Calculations on Cs2CuTaSe4 [Fddd] with r2SCAN+rVV10 yield a mean atomic volume of 33 Å3/atom.

Calculations on Sn3S4 [C2/m] with r2SCAN+rVV10 yield a bulk elastic modulus of 40 GPa.